First-principles data

We ran SCAN on rhombohedral ordered Sn0.5Si0.125Ge0.375 [R3m, #160] and found that its D(E) averaged from about 0.2 eV below to about 0.2 eV above E_F is 0.112 states/eV per atom.
When orthorhombic PdO2F [C222_1, #20] (+1.5% (010) biaxial strain) is calculated with PBEsol, the D(E) averaged from about 0.2 eV below to about 0.2 eV above E_F is 0.500 states/eV per atom, the energy relative to the unstrained structure is 2.233 meV per atom and the mean biaxial stress (tension positive) is 1.928 GPa.
When Ni5Co2Sn [I4/mmm] is calculated with v2-sregTM, the D(E) averaged from about 0.2 eV below to about 0.2 eV above E_F is 0.863 states/eV per atom, the spin polarisation in the vicinity of the Fermi level is -48.59 % and the largest atomic spin magnetic moment is 1.783 μB.
We ran rMS-RPBEl on W3Co4Ag [P3m1] and found that its D(E) averaged from about 0.2 eV below to about 0.2 eV above E_F is 0.861 states/eV per atom, its spin polarisation in the vicinity of the Fermi level is -33.32 % and its largest atomic spin magnetic moment is 1.885 μB.
We ran r2SCAN-L on monoclinic HfTiCSi [Pm, #6] (+3% (100) biaxial strain) and found that its D(E) averaged from about 0.2 eV below to about 0.2 eV above E_F is 0.413 states/eV per atom.
When hexagonal Hf3Pt2NiAl3 [P-62m, #189] (uniaxially strained by +2.4% along [0001], zero transverse strain) is calculated with LDA, the D(E) averaged from about 0.2 eV below to about 0.2 eV above E_F is 0.335 states/eV per atom, the energy relative to the unstrained structure is 6.713 meV per atom and the applied uniaxial stress (σ > 0 for tension) is 4.895 GPa.
We ran LAK on monoclinic ordered In1.5Al0.5NAs [Pm, #6] (in the Ga3AlN2As2 lattice) and found that its D(E) averaged from about 0.2 eV below to about 0.2 eV above E_F is 0.114 states/eV per atom.
When BaZnSb2 [I4/mmm] (on the lattice of BaZnBi2) is calculated with LDA, the D(E) averaged from about 0.2 eV below to about 0.2 eV above E_F is 0.169 states/eV per atom.
When cubic ScIr2Hf [Fm-3m, #225] is calculated with SCAN, the D(E) averaged from about 0.2 eV below to about 0.2 eV above E_F is 0.735 states/eV per atom and the mean Fermi velocity ⟨v_F⟩ is 5.322 10⁵ m/s.
We ran PBEsol on tetragonal SrCoZnGa2 [P4/mmm, #123] and found that its D(E) averaged from about 0.2 eV below to about 0.2 eV above E_F is 0.710 states/eV per atom.
We ran HSE06 on cubic V2MoFe [Fm-3m, #225] and found that its D(E) averaged from about 0.2 eV below to about 0.2 eV above E_F is 0.239 states/eV per atom, its isotropic shear modulus μ (Hill approximation) is 127.0 GPa, its Young's modulus (Voigt–Reuss–Hill average) is 325.5 GPa, its C11 is 494.7 GPa, its C12 is 125.8 GPa and its C44 is 98.48 GPa.
We ran WC on tetragonal Cs3RuO4 [I4/mmm, #139] and found that its D(E) averaged from about 0.2 eV below to about 0.2 eV above E_F is 0.657 states/eV per atom, its spin polarisation in the vicinity of the Fermi level is 99.40 % and its largest atomic spin magnetic moment is 0.425 μB.